Simulation summary

| Formula | Symmetry | Method | Result |
|---|---|---|---|
| Nb4CuSn | I422 | WC | density of states within about 0.2 eV of the Fermi energy 0.812 states/eV per atom |
| ScZrGa | I4mm, tetragonal | OFR2 | formation energy per atom -0.41 eV per atom |